- wet-etch reaction in which aqueous F⁻ breaks the Si-Si bond of silicon modeled as a SiH2(SiH3)-SiH3 cluster, no extra explicit waters, [etchant] = 1 mol/L, by an associative mechanism: ωB97M-V/C-PCM//B3LYP-D4 (remark: this method missed its lab check; no saddle was found, so a constrained structure stands in for it; with so few waters the separated reactants lie too high, so the etchant seems too reactive) Gibbs free energy change at 25 °C from the separated reactants to transition state 1 (Si-F bond-forming step) 0.3 kJ mol⁻¹, free energy of the Si–Si cleavage transition state TS2 at 25 °C relative to the reactants at infinite separation 23.5 kJ mol⁻¹
- β-gallium oxide, substitutional P impurity at the O site (P_{O}), 3-coordinate O site, mean O–Ga bond length 1.91 Å, spin-only moments 1 μB (charge 0) and 0 μB (charge -1): HISS (remark: one charge is never the lowest (negative U); such values missed their lab check) Eem for electron capture at q = 0 (vertical, if radiative) 0.65 eV, optical ionization energy (vertical) for electron detrapping from charge -1 3.10 eV
- Mg/W co-substituted HfO2 (monoclinic, P21/c) with cation fractions of 6.25% and 6.25%, respectively, stress-free, Hf28Mg2W2O64 SQS supercell, one configuration: r2SCAN+rVV10 mean static k value at fixed strain 18.4, lowest principal clamped static permittivity ε^S 14.9, intermediate principal clamped static permittivity ε^S 19.4, greatest principal value of the static relative permittivity tensor at zero strain change 20.8
- amorphous HfO2 with 6.7 F per nm², F atom (bonded to Hf of the surface) of reacted XeF2 (split into Xe (with no bond to the surface) and 2 × F (on Hf)), coverage 0.84 per nm²: r2SCAN on r2SCAN+rVV10 geometries (remark: one small patch, and a learned potential made the glass; the surface is metastable, as it has a lower form; other products may be lower) Bader atomic charge q(F) in the electronic ground state -0.71 e, atoms-in-molecules (AIM) charge on F with the core vacancy present and its charge counted 0.03 e, adsorbate Bader electron gain in the core-hole state (overstates charge transfer) 0.24
- amorphous In-Ga-Zn oxide (In:Ga:Zn = 5:1:3), O atom (bonded to 4 In; 2.71 Å from the defect) at interstitial H (charge -1; as H on metal; nearest metals Zn at 1.7 Å, In at 1.9 Å, In at 2.7 Å, In at 3.3 Å and Ga at 3.3 Å): r2SCAN (remark: not checked against measurements; a learned potential made the glass; usually not the lowest form at this charge; without the cell's charged background, about 0.2 eV higher per unit of positive charge; with the core hole its sign may differ) initial-state O 1s core-level shift (CLS) from the mean O binding energy in the defect-free film -0.08 eV, initial-state ΔBE(O 1s) vs. the same atom without the defect -0.28 eV
- Rh (Fm-3m), interstitial N next to a vacancy of Rh: PBEsol (remark: not checked against measurements) formation energy relative to the most stable N site 1.17 eV
- Q³ α-cristobalite SiO2(101) surface (4.9 SiOH nm⁻²), band of the Si-O stretch of O bonded to Ru and Si (one mode per cell) at the reacting site before the step O-Ru(C5H5)* + HCOOH → O-Ru(O2CH)* + CpH (earlier: RuCp2 binds at O-H and loses Cp as CpH), supercell cross-section 1.6 nm²: PBEsol (remark: not checked against measurements; rough, from few k-points) sum of the two in-plane components of the infrared intensity per cell 38 km/mol
- La-doped antipolar orthorhombic Pbca ZrO2 with 6.25% La on the cation sites and 1.56% charge-compensating O vacancies on the O sites, coherent with the (111) plane of the polar phase at -2% biaxial strain, in its own most stable orientation, one SQS supercell (Zr30La2O63): PBEsol (remark: not checked against measurements) film energy relative to the polar orthorhombic phase (Pca2_1) film -0.8 meV per formula unit
- Ga-Zn-O in the amorphous phase (Ga:Zn at. ratio 1:1), O atom (neighbours Ga at 1.84 Å (which has 4 O), Ga at 1.84 Å (4 O), Zn at 2.01 Å (4 O)), quenched, defect-free, sample ID 8, 1 eV broadening applied, energy calibrant: measured ZnO peak: LAK with a full core hole on r2SCAN geometries (remark: such values missed their lab check; a learned potential made the glass) O K-edge onset energy (σ = 0.25 Mb) 532.61 eV, O K-edge XAS intensity-weighted average energy (IWAE, 528–548 eV) 538.59 eV, energy of the 1st of 3 peaks in the oxygen K-edge X-ray absorption spectrum 535.0 eV, O K-edge absorption peak energy (2nd of 3 peaks) 537.0 eV, position of the 3rd of 3 oxygen K-edge X-ray absorption peaks 545.1 eV
- reaction Al(N(CH3)2)3* → Al(N(CH3)2)2* + N(CH3)2* on Al-terminated θ-CuAl2(001) precovered with 1.1 iPr-amd per nm², 1.83 nm² cell, iPr-amd: N,N'-diisopropylacetamidinate: r2SCAN+rVV10//rev-vdW-DF2 (remark: the same calculation in rev-vdW-DF2 missed its lab check on clean surfaces' barriers) TS energy vs. gas-phase reactant -1.62 eV, change in transition-state energy from the clean surface, with both energies relative to the gas 0.21 eV
- the aqueous cleavage of the Si-C bond of Si(OH)3-CH3 (a cluster model of a low-k organosilicate) by F⁻, 2 further explicit waters, etchant at 1 mol/L, associative path: r2SCAN-D4/SMD//B3LYP-D4 (remark: this method missed its lab check) G_rel of the reactant complex (RC) at 25 °C, with the infinitely separated reactants set to zero -8.1 kJ mol⁻¹, Gibbs free energy change at 25 °C from the separated reactants to transition state 1 (Si-F bond-forming step) 42.3 kJ mol⁻¹, free energy ΔG of the reaction intermediate referenced to infinitely separated reactants (adduct, 25 °C) 28.3 kJ mol⁻¹, ΔG of TS2 vs. separated reactants (Si–C cleavage + H transfer, 25 °C) 131.3 kJ mol⁻¹, ΔGPC relative to isolated reactants (T = 25 °C) -75.8 kJ mol⁻¹
- bare Co(0001) surface, surface Co atom (bonded to 9 Co, and to C of the adsorbate; 0.1 Å above the adsorbate-free surface's top heavy atom) beside intact adsorbed W(CO)6, coverage = 1.19/nm2: RPBE ΔSCF on r2SCAN+rVV10 geometries (remark: its lab check passed, but had no case like this; at best metastable, as a reacted form is lower; about the mean of a spin-split line) Co 2p3/2 binding energy shift relative to the substrate peak 0.10 eV
- molybdenite (molybdenum disulfide) (P6_3/mmc), substitutional P impurity at the S site adjacent to a missing Mo atom (P_{S}–V_{Mo}), 2H polytype, at the measured lattice, charge -3, C1 but nearly Cs symmetry, local vibrational mode: the 2nd highest of 2, in a phonon gap: r2SCAN (remark: its lab check passed, but had no case like this; the structure may be metastable in r2SCAN) vibrational frequency in the harmonic approximation 275 1/cm, harmonic vibrational wavenumber after ³²S → ³⁴S substitution of one S atom 2.08 Å from the P of the defect 273 1/cm
- a-InGaZnO (In:Ga:Zn = 2:3:1), O atom (bonded to 1 In, 1 Ga and 2 Zn; 3.95 Å from the defect) at an O vacancy with one H 2.5 Å away (charge -1; as H on metal; the missing O was bonded to 2 Ga and 1 Zn; the metals nearest to the vacant site are Ga at 1.4 Å, Zn at 1.6 Å, Ga at 2.9 Å, Ga at 3.4 Å and Zn at 3.4 Å): HSE06 on r2SCAN geometries (remark: such values missed their lab check; a learned potential made the glass; metals trap two of the electrons, and in HSE06 such forms are almost never as stable as charge +1) ¹⁷O quadrupolar coupling constant C_Q -3.29 MHz
- anatase (titanium dioxide), substitutional Co impurity at the Ti site (Co_{Ti}), N↑ − N↓ equivalent to 4 μB at q = -1 and 3 μB at q = -2: DD-r2SCAN + one-dimensional multiphonon theory with HSE06 coupling (remark: from an extrapolated curve; such values missed their lab check badly, and real capture can be far faster) σn(T = 300 K) for direct multiphonon capture of an electron at a defect of charge -1 5.2e-17 cm²
- tantalum (Im-3m), randomly distributed Ir_Ta substitutional defects, N_defects/N_sites = 3.0/100, static ions, directional average: PBEsol + Kubo-Greenwood ρ0 6.5 μΩ cm, ρ_res/c (c = defect concentration) 2.2 μΩ cm per % of sites
- H2O2 on CH2CHCH2/Ir(111) at a precoverage of 2.9 CH2CHCH2/nm², cell cross-section 1.03 nm^2: RPBE//rev-vdW-DF2 (remark: the same calculation in rev-vdW-DF2 missed its lab check on clean surfaces; it binds differently on the clean surface) change in E_ads with respect to the pristine surface (positive = less strongly bound) 0.17 eV
- SiH2I adsorbed on Si-terminated tetragonal MoSi2(112) precovered with 3.6 (Cp) per nm², cell cross-section 1.65 nm^2: rev-vdW-DF2 (remark: this method missed its lab check on clean surfaces; the layer rearranges into a higher form than its reference, and a lower one may exist; the search may have missed a lower arrangement of the layer; the clean surface's cell may differ in width) change in E_ads with respect to the pristine surface (positive = less strongly bound) 1.02 eV
- Si(100)-(2×1), with one H on each dimer atom, reaction Si-H* + Ta(OEt)5 → Si-Ta(OEt)4* + EtOH (ligand exchange on a hydrogen-ended surface), 1.18 nm² cell: r2SCAN+rVV10 ΔE_ZPE for reactant adsorption before reaction 0.00 eV, zero-point vibrational energy (ZPVE) correction to the energy of reaction, from separated reactants to separated products 0.08 eV
- HfO2 + 6.25 at.% La + 6.25 at.% Nb (cation basis), orthorhombic Pbca, antipolar, coherent with the (001) plane of the polar phase at +2% biaxial strain, in its own most stable orientation, one SQS supercell (Hf28La2Nb2O64): r2SCAN+rVV10 volume per cation site 34.23 Å3, σin-plane, mean (+ tensile, − compressive) 7.8 GPa
- Pca2₁ ZrO2 with 6.25% Sr on cation sites, compensated by vacancies on 3.12% of O sites, coherent with the (111) plane of the polar phase at -2% biaxial strain, in its own most stable orientation, one SQS supercell (Zr30Sr2O62): r2SCAN (remark: not checked against measurements) film energy relative to the polar orthorhombic phase (Pca2_1) film 0.0 meV per formula unit
- OsAl (Pm-3m), Ag migration by the vacancy mechanism, on Os's site, paired with a vacancy of Os: RPBE on r2SCAN geometries (remark: not checked against measurements) impurity–vacancy binding energy (positive if attractive) 0.27 eV
- In-Zn-O in the amorphous phase (In:Zn at. ratio 1:5), O atom (bonded to 1 In and 3 Zn at 1.96 to 2.14 Å), defect-free quenched configuration #5: r2SCAN with semicore states (remark: such values missed their lab check; a learned potential made the glass) ¹⁷O quadrupolar coupling constant C_Q 1.85 MHz
- interstitial hydrogen in amorphous indium antimony oxide (In:Sb = 5:1), mean of the values at the individual sites: HISS (remark: a learned potential made the glass; not checked against measurements) lowest single-hop barrier for proton transfer to another O, charge +1 0.75 eV